Simulation summary

Task: estimate the DFT-PBEsol result for monolayer CuSbP2S6 with a CuInP2S6-type structure (in a form with the mobile ion in the middle plane, moved towards the other metal, on the polar form's lattice) (remark: not checked against measurements).
Answer: energy relative to the polar form 113.51 meV per 10-atom cell